We ran DFT (PBE) on substitutional phosphorus on the germanium site (site 1 of 2) in Si3CGe2 [P3m1] (sublattice concentration 1/8) and found that its density of states within about 0.4 eV of the Fermi energy is 0.142 states/eV per atom.